Calculated properties

formula  system  method  remark  result
fluorinated monoclinic HfO2(-111) surface (18.3 F/nm²)  N atom (bonded to 2 C and Hf, and to Hf of the surface; N-C 1.48 to 1.49 Å, N-Hf 2.35 Å, N-surface Hf 2.16 Å) of intact adsorbed Hf(NMe2)4, coverage 0.76 per nm²  HSE06 ΔSCF on r2SCAN+rVV10 geometries  its lab check passed, but had no case like this; the surface is metastable, as it has a lower form; a bond of the surface opens  N 1s core ionization energy (relative to the vacuum level of the surface with no adsorbate, calibrated using one experimental peak) 405.61 eV
β-Si3N4(0001) (6.0 NH2/nm², 6.0 NH/nm²)  surface N atom (bonded to 2 Si, and to Hf of the adsorbate; 1.4 Å below the adsorbate-free surface's top heavy atom) beside the adsorbed product of the step Hf-N-H* + Ti(NMe2)4 → Hf-N-Ti(NMe2)3* + HNMe2 (earlier: HfCl4 binds at N-H and loses Cl as HCl, then NH3 replaces the grafted group's Cl with NH2, releasing HCl (three times)), coverage 0.67 per nm²  PBEsol ΔSCF on r2SCAN+rVV10 geometries  its lab check passed, but had no case like this; the product may have lower forms  N 1s core ionization energy (relative to the vacuum level of the surface with no adsorbate, calibrated using one experimental peak) 399.70 eV; ΔBE(N 1s) vs. the substrate peak -0.85 eV
clean (111) surface of copper  N atom (bonded to H, C and N) of intact adsorbed 1,2,4-triazole, coverage 1.14 per nm²  RPBE ΔSCF on r2SCAN+rVV10 geometries  its lab check passed, but had no case like this  nitrogen 1s electron binding energy below the Fermi level after calibration against a single experimental peak 401.30 eV
Ir(111)-(2×2) with 0.25 ML of O in fcc sites  N atom (in H4NSi3; bonded to 3 Si, and to Ir of the surface) of reacted trisilylamine (split into H4NSi3 (on Ir and O) and 5 × H (on Ir)), coverage 0.98 per nm²  RPBE ΔSCF on r2SCAN+rVV10 geometries  its lab check passed, but had no case like this; other products may be lower  nitrogen 1s electron binding energy below the Fermi level after calibration against a single experimental peak 397.42 eV
bare RuAl(110)  N atom (bonded to 2 C and Sn; one of 2 alike) of intact adsorbed Sn(NMe2)4, coverage 1.00 per nm²  PBEsol ΔSCF on r2SCAN+rVV10 geometries  its lab check passed, but had no case like this; partly dissociated, with a bond stretched by over 18%; at best metastable, as a reacted form is lower  nitrogen 1s electron binding energy below the Fermi level after calibration against a single experimental peak 397.92 eV
(111) surface of TiN with a full oxygen overlayer where the next nitrogen layer would lie and hydrogen on every third oxygen atom  N atom (in C5H9N2, which has no bond to the surface; bonded to 3 C; one of 2 alike) of reacted 1,3-dimethylimidazol-2-ylidene (turned into C5H9N2 (with H from the slab, with no bond to the surface)), coverage 1.08 per nm²  r2SCAN ΔSCF on r2SCAN+rVV10 geometries  its lab check passed, but had no case like this; an idealized termination; other products may be lower; the hole is probably overscreened in this small cell; a charge-transfer final state, so the main line may lie higher  nitrogen 1s electron binding energy below the Fermi level after calibration against a single experimental peak 401.99 eV; ΔBE(N 1s) vs. the substrate peak 4.77 eV; relaxation contribution to the N 1s chemical shift with respect to the substrate peak 0.73 eV
non-crystalline SiO2 carrying 4.1 Si-CH3 terminations per nm² of surface  N atom (in a molecule with no bond to the surface; bonded to 2 H and C; donating an H bond to O) of intact adsorbed (3-aminopropyl)triethoxysilane, coverage 0.69 per nm²  HSE06 ΔSCF on r2SCAN+rVV10 geometries  its lab check passed, but had no case like this; one small patch, and a learned potential made the glass  N 1s core ionization energy (relative to the vacuum level of the surface with no adsorbate, calibrated using one experimental peak) 403.36 eV
pristine α-Al2O3(0001)  N atom (in C3H8N; bonded to 2 C, and to Al of the surface) of the adsorbed product of the step Hf(NEtMe)4 → Hf(NEtMe)3* + NEtMe*, coverage 0.73 per nm²  PBEsol ΔSCF on r2SCAN+rVV10 geometries  its lab check passed, but had no case like this; the product may have lower forms  N 1s core ionization energy (relative to the vacuum level of the surface with no adsorbate, calibrated using one experimental peak) 401.63 eV
Si(100)-(2×1), with one OH and one H on each dimer, and every OH on the same side of the row  N atom (in C6H19N3Sn; bonded to 2 C and Sn; one of 2 alike) of reacted Sn(NMe2)4 (split into C6H19N3Sn (with H from the slab, on Si) and C2H6N (on Si)), coverage 0.85 per nm²  HSE06 ΔSCF on r2SCAN+rVV10 geometries  its lab check passed, but had no case like this; other products may be lower  N 1s core ionization energy (relative to the vacuum level of the surface with no adsorbate, calibrated using one experimental peak) 402.79 eV
Ru(0001)-(1×1)-H with H in all fcc hollows  N atom (in C6H19N2Si, which has no bond to the surface; bonded to H, 2 C and Si) of reacted SiMe2(NMe2)2 (turned into C6H19N2Si (with H from the slab, with no bond to the surface)), coverage 0.99 per nm²  RPBE ΔSCF on r2SCAN+rVV10 geometries  its lab check passed, but had no case like this; other products may be lower; the hole is probably overscreened in this small cell; a charge-transfer final state, so the main line may lie higher  nitrogen 1s electron binding energy below the Fermi level after calibration against a single experimental peak 401.91 eV
clean (001) surface of β-Mo2N  surface N atom (bonded to 6 Mo; 2.3 Å below the surface's top heavy atom; one of 8 alike)  PBEsol ΔSCF on r2SCAN+rVV10 geometries  its lab check passed, but had no case like this  nitrogen 1s electron binding energy below the Fermi level after calibration against a single experimental peak 398.59 eV; ΔBE(N 1s) vs. the substrate peak 0.17 eV
AlN (10-10) face with all top aluminum sites singly occupied by NH2 and all top nitrogen sites singly occupied by hydrogen  surface N atom (bonded to 3 H and Al; donating an H bond to Cl, donating an H bond to N; 0.1 Å above the adsorbate-free surface's top heavy atom) beside reacted HCl (split into Cl (with no bond to the surface) and H (on N)), coverage 1.08 per nm²  PBEsol ΔSCF on r2SCAN+rVV10 geometries  its lab check passed, but had no case like this; other products may be lower  N 1s core ionization energy (relative to the vacuum level of the surface with no adsorbate, calibrated using one experimental peak) 403.87 eV; ΔBE(N 1s) vs. the substrate peak 2.93 eV
clean (110) surface of tungsten  N atom (bonded to 2 C and Si, and to W of the surface; one of 2 alike) of intact adsorbed SiMe2(NMe2)2, coverage 0.88 per nm²  PBEsol ΔSCF on r2SCAN+rVV10 geometries  its lab check passed, but had no case like this; at best metastable, as a reacted form is lower  nitrogen 1s electron binding energy below the Fermi level after calibration against a single experimental peak 399.97 eV
bare NiAl(110)  N atom (bonded to 2 C and Si) of intact adsorbed SiH(NMe2)3, coverage 1.08 per nm²  r2SCAN ΔSCF on r2SCAN+rVV10 geometries  its lab check passed, but had no case like this; at best metastable, as a reacted form is lower; the hole is probably overscreened in this small cell; a charge-transfer final state, so the main line may lie higher  nitrogen 1s electron binding energy below the Fermi level after calibration against a single experimental peak 400.19 eV
bare CoSi2(111), ending in a Si-Co-Si trilayer  N atom (bonded to 2 C and Zr, and to Si of the surface; one of 3 alike) of intact adsorbed Zr(NEtMe)4, coverage 0.91 per nm²  RPBE ΔSCF on r2SCAN+rVV10 geometries  its lab check passed, but had no case like this  nitrogen 1s electron binding energy below the Fermi level after calibration against a single experimental peak 398.82 eV
clean surface of InGaZnO4 in the amorphous phase  N atom (bonded to 2 C and Hf) of intact adsorbed HfCp(NMe2)3, coverage 0.86 per nm²  r2SCAN ΔSCF on r2SCAN+rVV10 geometries  its lab check passed, but had no case like this; one small patch, and a learned potential made the glass  N 1s core ionization energy (relative to the vacuum level of the surface with no adsorbate, calibrated using one experimental peak) 403.27 eV
bare Rh(111)  N atom (bonded to O and N, and to Rh of the surface) of intact adsorbed N2O, coverage 1.01 per nm²  r2SCAN ΔSCF on r2SCAN+rVV10 geometries  at best metastable, as a reacted form is lower  nitrogen 1s electron binding energy below the Fermi level after calibration against a single experimental peak 400.93 eV
clean C54-TiSi2(001)  N atom (bonded to 2 Si and 2 Ti of the surface) of reacted NO (split into N (on Si and Ti) and O (on Si and Ti)), coverage 0.64 per nm²  PBEsol ΔSCF on r2SCAN+rVV10 geometries  its lab check passed, but had no case like this; the thin slab distorts; the surface is metastable, as it has a lower form; other products may be lower  nitrogen 1s electron binding energy below the Fermi level after calibration against a single experimental peak 397.01 eV
bare (10-10) face of GaN  N atom (in C6H18HfN3; bonded to 2 C and Hf, and to Ga of the surface; one of 2 alike) of the adsorbed product of the step Hf(NMe2)4 → Hf(NMe2)3* + NMe2*, coverage 1.01 per nm²  PBEsol ΔSCF on r2SCAN+rVV10 geometries  its lab check passed, but had no case like this; the product may have lower forms  N 1s core ionization energy (relative to the vacuum level of the surface with no adsorbate, calibrated using one experimental peak) 404.13 eV; ΔBE(N 1s) vs. the substrate peak 2.05 eV